First-principles data

r2SCAN predicts that a neutral Ta vacancy in TaB in Cmcm (Ta-rich) has a formation energy of 4.64 eV.